According to SevenNet-l3i5 (machine-learned potential), a (10-10)-oriented surface of Sc₄RhAu₂Ag (space group R-3m) (d_slab = 5.4 Å) has a surface energy per unit area of 0.88 J m-2.
According to DFT (PBEsol), a (110)-oriented surface of V₂MoMn (space group F-43m) (d_slab = 6.2 Å) has a surface energy per unit area of 3.22 J m-2.
At the TM level, the (110) surface of LaNi2GeSb (space group P4/nmm) (4.3 Å film) (remark: doubtful: it includes the strain energy of another functional's geometry) shows a surface energy per unit area of 1.37 J m-2.
At the PBEsol+D3(BJ) level, the (100) surface of UIrSi3 (space group I4mm) (8.2 Å film) (remark: doubtful: it includes the strain energy of another functional's geometry) shows a surface energy per unit area of 2.31 J m-2.